Computed values

DFT-r2SCAN run on amorphous InGaZnO4 of low density (4.75 g/cm³), O atom (bonded to 2 Ga and 1 Zn; 3.44 Å from the defect) at interstitial H (charge -1; as H on metal; nearest metals In at 1.7 Å, Zn at 3.2 Å, Ga at 3.4 Å, Ga at 3.7 Å and Zn at 3.8 Å) (remark: such values missed their lab check; a learned potential made the glass; usually not the lowest form at this charge) finished: C_Q(¹⁷O) = 4.48 MHz, η (EFG) = 0.29